- KInO<sub>2</sub> (P-3m1): SevenNet-0 (machine-learned potential) C<sub>44</sub> 19.76 GPa, Hill-averaged Poisson ratio 0.307, speed of sound (longitudinal, polycrystalline) 5.138 km s⁻¹, isotropic aggregate V<sub>S</sub> 2.713 km s⁻¹, Debye characteristic temperature from elastic data 364.7 K
- Sr<sub>2</sub>Fe<sub>2</sub>OS<sub>2</sub>H<sub>2</sub> (I4/mmm): HSE06 C<sub>44</sub> 39.53 GPa, largest on-site spin moment 3.496 Bohr magnetons, Hill-averaged Poisson ratio 0.243, speed of sound (longitudinal, polycrystalline) 5.332 km s⁻¹, isotropic aggregate V<sub>S</sub> 3.106 km s⁻¹, Debye characteristic temperature from elastic data 405.5 K
- ZrPd<sub>2</sub>Au (I4/mmm): MACE-MPA-0 (machine-learned potential) C<sub>44</sub> 101.2 GPa, Hill-averaged Poisson ratio 0.320, speed of sound (longitudinal, polycrystalline) 4.774 km s⁻¹, isotropic aggregate V<sub>S</sub> 2.457 km s⁻¹, Debye characteristic temperature from elastic data 318.4 K
- Mg<sub>4</sub>SnSb (P4/mmm): MACE-MPA-0 (machine-learned potential) C<sub>44</sub> 10.34 GPa, Hill-averaged Poisson ratio 0.376, speed of sound (longitudinal, polycrystalline) 3.931 km s⁻¹, isotropic aggregate V<sub>S</sub> 1.754 km s⁻¹, Debye characteristic temperature from elastic data 198.0 K
- Na3HgF6 (R3): PET-MAD-S 1.6 (machine-learned potential) C<sub>44</sub> 18.36 GPa, Hill-averaged Poisson ratio 0.357, speed of sound (longitudinal, polycrystalline) 3.774 km s⁻¹, isotropic aggregate V<sub>S</sub> 1.780 km s⁻¹, Debye characteristic temperature from elastic data 246.2 K
- BaIn<sub>2</sub> (P6/mmm): PET-OMat-S (machine-learned potential) C<sub>44</sub> 16.41 GPa, Hill-averaged Poisson ratio 0.292, speed of sound (longitudinal, polycrystalline) 2.816 km s⁻¹, isotropic aggregate V<sub>S</sub> 1.527 km s⁻¹, Debye characteristic temperature from elastic data 152.6 K
- MoAu<sub>3</sub> (P6<sub>3</sub>/mmc): PET-OMat-S (machine-learned potential) C<sub>44</sub> 52.04 GPa, Hill-averaged Poisson ratio 0.390, speed of sound (longitudinal, polycrystalline) 3.521 km s⁻¹, isotropic aggregate V<sub>S</sub> 1.496 km s⁻¹, Debye characteristic temperature from elastic data 194.2 K
- Ba<sub>6</sub>SnS<sub>8</sub> (Fm-3m): PBEsol C<sub>44</sub> 16.83 GPa, Hill-averaged Poisson ratio 0.276, speed of sound (longitudinal, polycrystalline) 4.233 km s⁻¹, isotropic aggregate V<sub>S</sub> 2.353 km s⁻¹, Debye characteristic temperature from elastic data 244.8 K
- Ni4ZnAs3 (P-6m2): PET-OMat-S (machine-learned potential) C<sub>44</sub> 60.95 GPa, Hill-averaged Poisson ratio 0.375, speed of sound (longitudinal, polycrystalline) 4.766 km s⁻¹, isotropic aggregate V<sub>S</sub> 2.131 km s⁻¹, Debye characteristic temperature from elastic data 295.2 K
- YNi2Zn4 (I4/mmm): SevenNet-l3i5 (machine-learned potential) C<sub>44</sub> 27.08 GPa, Hill-averaged Poisson ratio 0.350, speed of sound (longitudinal, polycrystalline) 4.413 km s⁻¹, isotropic aggregate V<sub>S</sub> 2.118 km s⁻¹, Debye characteristic temperature from elastic data 287.7 K
- Cd<sub>2</sub>Zn<sub>3</sub>S<sub>4</sub>Se (R3m): PET-OMAD-S (machine-learned potential) C<sub>44</sub> 19.72 GPa, Hill-averaged Poisson ratio 0.338, speed of sound (longitudinal, polycrystalline) 4.522 km s⁻¹, isotropic aggregate V<sub>S</sub> 2.236 km s⁻¹, Debye characteristic temperature from elastic data 266.8 K
- BeZnGe<sub>2</sub>As<sub>4</sub> (I-42m): PET-OMat-S (machine-learned potential) C<sub>44</sub> 56.06 GPa, Hill-averaged Poisson ratio 0.223, speed of sound (longitudinal, polycrystalline) 4.925 km s⁻¹, isotropic aggregate V<sub>S</sub> 2.941 km s⁻¹, Debye characteristic temperature from elastic data 346.8 K
- BaCaAuBi (F-43m): PBEsol C<sub>44</sub> 6.82 GPa, Hill-averaged Poisson ratio 0.365, speed of sound (longitudinal, polycrystalline) 2.670 km s⁻¹, isotropic aggregate V<sub>S</sub> 1.232 km s⁻¹, Debye characteristic temperature from elastic data 132.3 K
- Cs2AuBr (R3m): PET-MAD-S 1.6 (machine-learned potential) C<sub>44</sub> 8.30 GPa, Hill-averaged Poisson ratio 0.277, speed of sound (longitudinal, polycrystalline) 1.898 km s⁻¹, isotropic aggregate V<sub>S</sub> 1.055 km s⁻¹, Debye characteristic temperature from elastic data 96.51 K
- Mg<sub>2</sub>Cd<sub>4</sub>ZnTe<sub>7</sub> (R3m): PET-MAD-S 1.6+D3(BJ) (machine-learned potential) C<sub>44</sub> 11.43 GPa, Hill-averaged Poisson ratio 0.350, speed of sound (longitudinal, polycrystalline) 3.336 km s⁻¹, isotropic aggregate V<sub>S</sub> 1.604 km s⁻¹, Debye characteristic temperature from elastic data 167.2 K
- HfZrSn<sub>2</sub>As<sub>2</sub> (P4mm): SevenNet-l3i5 (machine-learned potential) C<sub>44</sub> 15.29 GPa, Hill-averaged Poisson ratio 0.381, speed of sound (longitudinal, polycrystalline) 4.161 km s⁻¹, isotropic aggregate V<sub>S</sub> 1.823 km s⁻¹, Debye characteristic temperature from elastic data 221.9 K